Calculations on a (100) film of GaSb (about 11 Å thick, with Bi for the outermost Sb) with r²SCAN yield a N(E) within ~0.2 eV of EF of 0.303 states/eV per atom. With LDA, we obtain for Y2ScAlN4 (yttrium scandium aluminum nitride) [R3m] (remark: doubtful: the gap is so narrow that the bands may be crossed or inverted) a calculated Eg (direct) of 1.032 eV.